Computed values

subsurface H interstitial at the Ru(10-15) stepped surface, the most weakly bound atom of an adsorbed layer of 9.9 H atoms/nm² (10 per cell), with the others left on the surface, most stable site up to 2.15 Å deep; RPBE on rescaled rev-vdW-DF2 geometries (remark: the same calculation in rev-vdW-DF2 missed its lab check on pure metals); energy difference ΔE with respect to H at the surface adsorption site: 0.73 eV
subsurface interstitial H under the Mo(100) surface, the most weakly bound atom of an adsorbed layer of 15.1 H atoms/nm² (12 per cell), with the others left on the surface, most stable site up to 2.15 Å deep; BEEF-vdW on rescaled rev-vdW-DF2 geometries (remark: the same calculation in rev-vdW-DF2 missed its lab check on pure metals); energy difference ΔE with respect to H at the surface adsorption site: 0.95 eV